| Formula | Symmetry | System | Theory | Result |
|---|---|---|---|---|
| MgPrNi4 | F-43m | - | DFT (PBEsol) | density of states within about 0.4 eV of the Fermi level 1.766 states/eV per atom; spin polarisation near the Fermi level 68.36 %; largest spin moment on one atom 1.659 μB |
| wolframite-type magnesium tungsten oxide | P2/c | cobalt dopant on a tungsten site, 12.5% Co | DFT (PBEsol) | net spin moment of the cell 3 μB; largest spin moment on one atom 1.382 μB |
| La2Rh | R-3m | - | optPBE-vdW | density of states within about 0.2 eV of the Fermi level 1.117 states/eV per atom; mean Fermi velocity 3.272 10⁵ m/s |
| LaGd3Cd12 | P-6m2 | - | HISS | net magnetic moment 1.39 μB per atom |